Simulation summary

Q: What does LDA give for P impurity in strained Si(001) under As (ε = −4%, Δμ_As = −0.33 eV)?
A: The surface energy is 0.702 J/m², the clearing potential is -0.931 eV, the mean surface stress is 1.78 N/m and the distance to a phase boundary is 0.60 eV.